DFT results

pristine TiN(100) against an amorphous SiO2 surface carrying 4.1 OH groups per nm², initial uptake of bis(N,N'-diisopropylacetamidinato)manganese with no inhibitor, precursor partial pressure 10 Pa by transition-state theory on r²SCAN+rVV10 (no better than guessing on published processes) (remark: this method missed its lab check on sticking probabilities; first steps on ideal surfaces, not a film's selectivity; one patch of a glass that a learned potential made; the slab has a lower form; this approach missed its lab check on selectivity; uptake on SiO2 may be too high; uptake on TiN(100) may be too high) → log10 of the uptake rate on TiN(100) over that on SiO2 (150 °C) 0.0, log10 of the uptake rate on TiN(100) over that on SiO2 (250 °C) 0.0